RPBE//r2SCAN+rVV10 run on otherwise H-terminated 4H-SiC(000-1), reaction SiH2Cl2(g) → SiH2Cl* + Cl* (dissociative adsorption) at two neighbouring top atoms (bare C and bare C), slab model with a 0.98 nm² lateral cell (remark: r2SCAN+rVV10 missed its lab check on barriers; a barrierless path may exist; a spin crossing wasn't calculated; its electronic state is in doubt) finished: activation energy with respect to the adsorbed reactant = 0.49 eV, transition state energy with respect to the isolated reactants = 0.68 eV, ΔE‡_rev = 2.44 eV, overall activation energy, largest rise from any state to a later one = 0.68 eV
HSE06-D3(BJ)//r2SCAN+rVV10 with a CCSD(T) cluster correction run on Si(110), with one H on each top Si atom, etch step (*Si)(*SiH)2SiH + HF(g) → (*SiH)2SiHF + *SiH (HF breaking the Si-Si back bond), 1.25 nm² cell (remark: r2SCAN+rVV10 missed its lab check on barriers) finished: reaction barrier measured from the adsorbed initial state = 2.16 eV, barrier height relative to the separated reactants = 2.06 eV, backward activation energy Ea,b = 2.61 eV
r2SCAN+rVV10 run on fluorine-terminated bixbyite-type In2O3(111) with a F surface density of 3.4 nm⁻², ligand transfer F* + HCl → Cl* + HF, which hands Cl to a top In atom (originally bonded to 3 O and 3 F), periodic surface cell, 1.78 nm² in area (remark: this method missed its lab check on barriers; a barrierless path may exist) finished: reaction barrier with respect to the adsorbed reactant = 0.31 eV, TS energy relative to separated reactants = 0.09 eV, Ea,rev (from the adsorbed products) = 1.58 eV, overall activation energy with desorption included, taken as the largest climb from any state to a later one = 1.10 eV
rev-vdW-DF2 on r2SCAN+rVV10 geometries run on Al2SiO5 (amorphous), reaction Si-O + NH3 → Si-NH2 + H-O of one molecule with one Si-O bond, single site picked for low TS energy, d(Si–O) = 1.61 Å, attacked Si coordination 4 O, leaving O coordination 1 Si + 1 Al, ∠Si–O–Al = 122° (remark: barely checked against measurements; a learned potential made the glass; other bonds change too; probably about 0.2 eV too low, to judge by coupled cluster on molecules; the search is unsure in glasses with a metal; includes the molecule's move from another atom, where it may react more easily; the attacked bond doesn't fully break) finished: activation barrier ΔE‡ referenced to the molecule's most stable precursor state at the bond = 1.41 eV
HSE06-D3(BJ)//r2SCAN+rVV10 run on amorphous SiO2 with 4.1 OH/nm², functionalized by O-H* + MoOCl4 → O-MoOCl3* + HCl, reaction MoOCl3* + H2 → MoHCl3(OH)*, 1.45 nm² of surface per supercell (remark: not checked against measurements; one patch of a glass that a learned potential made; the slab has a lower form) finished: energy barrier with respect to the adsorbed state = 2.28 eV, TS energy relative to separated reactants = 2.25 eV, ΔE_rxn (separated reactants → adsorbed products) = 1.01 eV
rev-vdW-DF2//r2SCAN+rVV10 run on clean TiN (100) facet, reaction [CH3S]* + MoCl5 → Cl* + [CH3S]MoCl4 at a full inhibitor layer of methanethiol (bound by MeSH → CH3S* + ½ H2; 6.2 per nm²), 1.78 nm² of surface per supercell (remark: not checked against measurements; from a constrained structure, not a true saddle; its electronic state is in doubt; the adsorbed precursor is ionized, so this holds only at about one per cell) finished: energy barrier with respect to the adsorbed state = 1.01 eV
HSE06-D3(BJ)//r2SCAN+rVV10 run on beta-Si3N4 (0001) surface, 6.0 NH2/nm² + 6.0 NH/nm², reaction N-TaCl4* + NH3 → N-TaCl3(NH2)* + HCl (co-reactant's ligand exchange; following N-H* + TaCl5 → N-TaCl4* + HCl; the grafted Ta is bonded to one N of the surface; one surface proton has also moved), slab model with a 1.50 nm² lateral cell (remark: r2SCAN+rVV10 missed its lab check on barriers; the saddle may be that of another motion) finished: activation energy with respect to the adsorbed reactant = 1.13 eV, transition state energy with respect to the isolated reactants = 0.27 eV, activation energy of the reverse reaction starting from an intermediate = 0.46 eV
rev-vdW-DF2//r2SCAN+rVV10 run on native oxide of tungsten, modeled as amorphous WO3 with 4.1 OH per nm², reaction OH* + AcOH → OAc* + H2O (AcOH = acetic acid), 1.46 nm² of surface per supercell (remark: r2SCAN+rVV10 missed its lab check on barriers; from a constrained structure, not a true saddle; one patch of a glass that a learned potential made) finished: energy barrier with respect to the adsorbed state = 1.13 eV, TS energy relative to separated reactants = 0.09 eV